RuIrO4 (Cmmm) (+2% uniaxial strain along [010]) was studied in PET-OMat-S (machine-learned potential), where its energy difference ΔE with respect to the unstrained lattice equals 5.138 meV atom⁻¹ and its uniaxial stress (tension positive) equals 7.499 GPa. ordered InP0.5As0.5 (Pm) (+0.8% isotropic strain within the (001) plane) was studied in r2SCAN, where its energy difference ΔE with respect to the unstrained lattice equals 1.433 meV atom⁻¹ and its average in-plane normal stress (+ tensile, − compressive) equals 1.051 GPa.